Calculations on Ga3Mn3PtPd2Ba3 [Cm] with DFT (LDA) yield a DOS near E_F (about ±0.4 eV) of 0.748 states/eV per atom, a spin polarization near the Fermi level of -28.86 % and a largest single-site spin moment (m_max) of 3.617 μB.

With DFT-PBEsol, we obtain for Y6NiIn2 [P-62m] a DOS near E_F (about ±0.4 eV) of 1.310 states/eV per atom.

Calculations on H incorporated on the O sublattice (4-fold site) in Ti4O5 [I4/m] (on 1 of 20 sublattice sites) with GFN1-xTB (tight binding) yield a DOS near E_F (about ±0.4 eV) of 2.029 states/eV per atom.

Calculations on GaZnMg [P-6m2] with vdW-DF2 yield a DOS near E_F (about ±0.4 eV) of 0.298 states/eV per atom.